Simulation summary

formula; symmetry; theory; result
Hf6ON; R-3; r²SCAN; states at the Fermi level 0.36 per eV per atom
Ca2PdPt3As4; P-4m2; r²SCAN; "plasma frequency 3.94 eV; rms Fermi velocity 4.93 ×10⁵ m/s; resistivity times mean free path 18.1 ×10⁻¹⁶ Ω m²; lowest plasma frequency 3.24 eV; highest plasma frequency 4.25 eV; resistivity times mean free path along best axis 15.4 ×10⁻¹⁶ Ω m²"
Li8As2Po; Immm; r²SCAN; "mean Bader basin volume (Li) 3.9 Å³; mean Bader basin volume (As) 50.3 Å³; mean Bader basin volume (Po) 56.0 Å³"
V2WMo; Fm-3m; r²SCAN; "electrons per atom (filled shells, V 3d) 3.9; band centre from the Fermi level (filled shells, V 3d) -1.58 eV; electrons per atom (filled shells, W 5d) 5.1; band centre from the Fermi level (filled shells, W 5d) -2.11 eV; electrons per atom (filled shells, Mo 4d) 5.4; band centre from the Fermi level (filled shells, Mo 4d) -2.15 eV"